Simulation summary

DFT (LDA) gives CaIr2B2 (Fddd) an electronic DOS in a window of about ±0.2 eV centered on the Fermi energy of 0.170 states/eV per atom. DFT-r2SCAN predicts that IrO3 (11-20) (R-3c) (film thickness 4.8 Å) has an electronic DOS in a window of about ±0.2 eV centered on the Fermi energy of 0.445 states/eV per atom.